Calculated properties

crystal & space group & case & functional & remark & result \\
\hline
Bi2Se2S & R3m, no. 160 & S-site vacancy (V_S) & r2SCAN+rVV10 with HSE06 band edges & further charges may be stable & zero-phonon line energy E_ZPL for capture of a hole by the defect with charge 0 0.79 eV; structural relaxation energy after a defect of charge 0 captures a hole 0.34 eV; avg. phonon energy (h⁺ capture at q = 0) 12 meV; Huang–Rhys factor (lower bound) for hole capture in the 0 charge state 29.4; classical barrier height Eb for nonradiative h⁺ capture at q = 0 0.15 eV; PL peak position for radiative hole capture by the 0 charge state 0.45 eV \\
scandium gallium telluride Sc3GaTe6 & Cmc21, no. 36 & - & r2SCAN+rVV10 & - & distance to the convex hull 108 meV/atom; atomization energy per atom 4.14 eV per atom; theoretical density 5.59 g cm⁻³; formation energy E_f calculated with spin–orbit coupling (SOC) -1.064 eV per atom \\
nickel chromium sulfide NiCr2S4 & C2/m, no. 12 & (30-1)-oriented surface, 2 S termination above NiCr2 & r2SCAN & - & sphere-integrated magnetic moment of the topmost chromium atoms 2.58 μ_B; sphere-integrated magnetic moment of the topmost nickel atoms 1.18 μ_B \\
calcium yttrium zirconium oxide CaY2ZrO6 & R3, no. 146 & Ca antisite on the Y site (Ca_Y), position 3a, x/a = 0, y/b = 0, z/c = 0.72 & r2SCAN with HSE06 band edges & - & (0/−) CTL above the VBM 1.16 eV; (0/−) CTL below the CBM 5.07 eV \\
lithium barium rhenium nitride LiBa2ReN4 & P21/m, no. 11 & (10-1)-oriented surface, Ba termination above Li & r2SCAN & - & average surface stress (fxx + fyy)/2 (positive in tension) 0.8 N/m \\
Bi3ScS6 & R-3 & - & r2SCAN+rVV10 & - & nearest-neighbour Sc–S distance 2.57 angstrom; nearest-neighbour Bi–S distance 2.67 angstrom \\
strontium arsenide Sr3As4 & Fdd2, no. 43 & P at the As position (P_As), Wyckoff site 16b, x = 0.09, y = 0.5, z = 0.0, growth conditions minimizing the defect formation energy & r2SCAN+rVV10 with HSE06 band edges & - & formation energy for EF in the middle of the band gap 0.06 eV \\
Bi2Mo3O12 & P21/c & Mn on Mo's site, site 4e at 0.26 0.13 0.8 & r2SCAN with HSE06 band edges & - & (0/−) CTL above the VBM 1.56 eV; (0/−) CTL below the CBM 2.12 eV; (−/2−) CTL above the VBM 2.46 eV; (−/2−) CTL below the CBM 1.22 eV; (2−/3−) CTL above the VBM 2.62 eV; (2−/3−) CTL below the CBM 1.06 eV \\